At the r2SCAN+rVV10 level, hexagonal Hf2S(10-10) deposited on cubic TaN(100) shows an ideal work of separation (W_sep) of 2.36 J/m^2, a minimum atom–atom distance between film and substrate of 2.25 Å and a Φ(Hf2S) − Φ(TaN) of 1.20 eV.
At the r2SCAN+rVV10 level, orthorhombic BaMgF4(010) deposited on cubic BaSnO3(110), lattice match 2 shows an ideal work of separation (W_sep) of 1.01 J/m^2, a minimum atom–atom distance between film and substrate of 2.05 Å and a dipole potential step across the interface of -0.106 eV.
At the r2SCAN+rVV10 level, monoclinic HfSe3(001) deposited on TiO2(110) (P42/mnm) shows an ideal work of separation (W_sep) of 0.283 J/m^2, a minimum atom–atom distance between film and substrate of 2.91 Å and a dipole potential step across the interface of -0.187 eV.
According to r2SCAN+rVV10, monoclinic La2SiO5(100) deposited on cubic CaO(100) has an ideal work of separation (W_sep) of 0.777 J/m^2, a minimum atom–atom distance between film and substrate of 2.35 Å and a dipole potential step across the interface of 0.182 eV.